First-principles data

Q: What does DFT-LDA give for a two-dimensional crystal of monoclinic AgGaP2S6 in C2 (1 layer) (remark: doubtful: it includes the strain energy of another functional's geometry)?
A: The formation energy per atom is -0.4 eV atom⁻¹.

Task: estimate the SevenNet-l3i5 (machine-learned potential) result for tetragonal Ag-Sn compound Ag8Sn in I4/mmm.
Answer: formation energy per atom 0.0 eV atom⁻¹

Task: estimate the PET-OMat-S (machine-learned potential) result for rhombohedral Rb2HfCl6 (rubidium hafnium chloride) in R-3.
Answer: formation energy per atom -2.2 eV atom⁻¹

Task: estimate the DFT-LDA result for orthorhombic InGaO3 (indium gallium oxide) in Cmc21 (remark: doubtful: it includes the strain energy of another functional's geometry).
Answer: formation energy per atom -2.0 eV atom⁻¹

Task: estimate the SevenNet-0 (machine-learned potential) result for RbBaRhF6 in F-43m.
Answer: formation energy per atom -2.6 eV atom⁻¹

Q: What does vdW-DF-cx give for hexagonal Mg-Pd-Ga compound MgPdGa in P-62m (remark: doubtful: it includes the strain energy of another functional's geometry)?
A: The formation energy per atom is -0.6 eV atom⁻¹.

Task: estimate the r2SCAN+D4+SOC result for In8P5As2Sb in Amm2 (remark: doubtful: it includes the strain energy of another functional's geometry).
Answer: formation energy per atom -0.3 eV atom⁻¹

Q: What does GGA-PBEsol give for SnS in P212121?
A: The formation energy per atom is -0.5 eV atom⁻¹.
Experiment gives SnS (Pnma) a formation enthalpy of -100 kJ/mol (298 K).